Simulation summary

Formula; Space group; System; Method; Mean transverse normal strain [%]
tetragonal Pb3Sn2Se2Te3; I4mm; +3% [110] uniaxial strain; DFT-PBE; -0.277
tetragonal ordered InP0.5As0.5; P-4m2; +4.5% [001] uniaxial strain; DFT-PBEsol; -1.478
trigonal YScN2; P3m1; +2% [0001] uniaxial strain; DFT-PBE; -0.349
rhombohedral Co3NiSi8; R-3m; -3% [1-100] uniaxial strain; DFT-PBE; 0.988